C20H56Br (Cmm2) | r²SCAN, for the best-conducting or the mean polarisation | lowest plasmon energy (best-conducting or mean polarization) 2.36 eV
intermetallic Ca4LaIr (I4/m) | r²SCAN, for the best-conducting or the mean polarisation (remark: above a zero of ε1 at 0.77 eV that is too damped to count) | lowest plasmon energy (best-conducting or mean polarization) 10.24 eV
GaB4N4 (P-6m2) | r²SCAN+rVV10, for the best-conducting or the mean polarisation | lowest plasmon energy (best-conducting or mean polarization) 3.19 eV
Mg6Ti2TaO5N4 (P-3m1) | r²SCAN, for the best-conducting or the mean polarisation | lowest plasmon energy (best-conducting or mean polarization) 2.11 eV
Sc23VO32 (scandium vanadium oxide) (P4/mmm), wavelength: 633, thickness: 10 | r²SCAN, for the best-conducting or the mean polarisation | lowest plasmon energy (best-conducting or mean polarization) 1.60 eV
LaScTe2 (lanthanum scandium telluride) (R-3m) | r²SCAN, for the best-conducting or the mean polarisation (remark: above a zero of ε1 at 1.96 eV that is too damped to count) | lowest plasmon energy (best-conducting or mean polarization) 14.86 eV
rock salt YTe (Fm-3m) | r²SCAN, for the best-conducting or the mean polarisation (remark: above a zero of ε1 at 2.34 eV that is too damped to count) | lowest plasmon energy (best-conducting or mean polarization) 16.08 eV
Sr2NbWO5N (Pmmm), wavelength: 633, thickness: 10 | r²SCAN, for the best-conducting or the mean polarisation | lowest plasmon energy (best-conducting or mean polarization) 2.27 eV
Zn4Sn3TaN8 (zinc tin tantalum nitride) (Cm), wavelength: 633, thickness: 10 | r²SCAN, for the best-conducting or the mean polarisation | lowest plasmon energy (best-conducting or mean polarization) 1.07 eV | threshold energy for interband transitions to give ε″ = 1 (most conductive or averaged polarisation) 0.59 eV
Hf4CN3 (R-3m) | r²SCAN, for the best-conducting or the mean polarisation (remark: above a zero of ε1 at 2.47 eV that is too damped to count) | lowest plasmon energy (best-conducting or mean polarization) 18.01 eV
CaY3Te4 (calcium yttrium telluride) (Pm-3m) | r²SCAN+rVV10, for the best-conducting or the mean polarisation | lowest plasmon energy (best-conducting or mean polarization) 2.03 eV
LiSc3O3N (Pm-3m), wavelength: 633, thickness: 10 | PBEsol, for the best-conducting or the mean polarisation | lowest plasmon energy (best-conducting or mean polarization) 2.19 eV
SnGeSbP (P4mm) | r²SCAN, for the best-conducting or the mean polarisation | lowest plasmon energy (best-conducting or mean polarization) 16.03 eV
intermetallic Pt3AuIn7Sn (R3m) | r²SCAN+rVV10, for the best-conducting or the mean polarisation | lowest plasmon energy (best-conducting or mean polarization) 12.93 eV
Zr8S (zirconium sulfide) (P6_3/mcm) | r²SCAN, for the best-conducting or the mean polarisation | lowest plasmon energy (best-conducting or mean polarization) 17.05 eV
RbNaMgSb (rubidium sodium magnesium antimonide) (P4/nmm) | r²SCAN, for the best-conducting or the mean polarisation | lowest plasmon energy (best-conducting or mean polarization) 1.16 eV
NaAl4W3Re4O27 (Pc) | r²SCAN, for the best-conducting or the mean polarisation | lowest plasmon energy (best-conducting or mean polarization) 1.94 eV
NbS2 (niobium sulfide) (R-3m), wavelength: 633, thickness: 10 | r²SCAN, for the best-conducting or the mean polarisation (remark: above a zero of ε1 at 2.38 eV that is too damped to count) | lowest plasmon energy (best-conducting or mean polarization) 21.42 eV
In2SnTa2O6 (indium tin tantalum oxide) (R-3) | r²SCAN+rVV10, for the best-conducting or the mean polarisation (remark: above a zero of ε1 at 0.44 eV that is too damped to count) | lowest plasmon energy (best-conducting or mean polarization) 12.75 eV
Pd16S7 (palladium sulfide) (I-43m) | r²SCAN, for the best-conducting or the mean polarisation (remark: above a zero of ε1 at 0.44 eV that is too damped to count) | lowest plasmon energy (best-conducting or mean polarization) 16.20 eV
HfN (hafnium nitride) (P6_3/mmc) | r²SCAN, for the best-conducting or the mean polarisation | lowest plasmon energy (best-conducting or mean polarization) 3.44 eV
Mg3Zr4N7 (magnesium zirconium nitride) (I4/mmm) | r²SCAN+rVV10, for the best-conducting or the mean polarisation | lowest plasmon energy (best-conducting or mean polarization) 1.60 eV
Sc3SiN (Pm-3m) | r²SCAN, for the best-conducting or the mean polarisation (remark: above a zero of ε1 at 0.75 eV that is too damped to count) | lowest plasmon energy (best-conducting or mean polarization) 14.89 eV
GaHfNBr (Pmmn) | r²SCAN+rVV10, for the best-conducting or the mean polarisation | lowest plasmon energy (best-conducting or mean polarization) 2.63 eV